Computed values

formula & symmetry & case & functional & E(ε) − E(0) [meV/atom] & axial stress under uniaxial loading (tensile positive) [GPa] \\
\hline
TaNbO5 & C2/m & +1% uniaxial strain along [010] & PET-OMat-S (machine-learned potential) & 2.752 & 6.147 \\